Calculated properties

At the HISS level, an O vacancy near the interface of Al2O3 on GaN(0001) (0.8 Å into the amorphous Al2O3 from interface 1, the Ga face, (0001), of GaN against Al2O3, at a site bonded to 2 Al + 1 Ga) (remark: one site in one model; shallow levels aren't counted; a lower structure may be missing) shows a stable charge with the Fermi level at the VBM of GaN of 2 e and a stable charge with the Fermi level at the CBM of GaN of 0.00 e.

According to TASK, H_i at the Si3N4/GaN interface for both polarities of GaN (5.4 Å into the GaN from interface 2, the N face, (000-1), of GaN against Si3N4, bonded to 1 Ga + 1 N at charge +1, bonded to 3 Ga at charge -1) (remark: one site in one model; shallow levels aren't counted) has a stable charge with the Fermi level at the VBM of GaN of 1 e and a stable charge with the Fermi level at the CBM of GaN of -1 e.

According to r2SCAN meta-GGA, interstitial H near the interface of SiO2 on the polar faces of GaN (4.8 Å into the GaN from interface 2, the N face, (000-1), of GaN against SiO2, bonded to 1 N at charge +1, bonded to 3 Ga at charge -1) (remark: one site in one model; shallow levels aren't counted) has a stable charge with the Fermi level at the VBM of GaN of 1 e and a stable charge with the Fermi level at the CBM of GaN of -1 e.

At the TASK level, an H interstitial near the interface of pseudomorphic Al0.25Ga0.75N with GaN(0001) (5.0 Å into the Al0.25Ga0.75N from interface 1, the Ga face, (0001), of GaN against Al0.25Ga0.75N, bonded to 1 Ga + 1 N at charge +1, bonded to 1 Al + 2 Ga at charge -1) (remark: one site in one model; shallow levels aren't counted) shows a stable charge with the Fermi level at the VBM of GaN of 1 e and a stable charge with the Fermi level at the CBM of GaN of -1 e.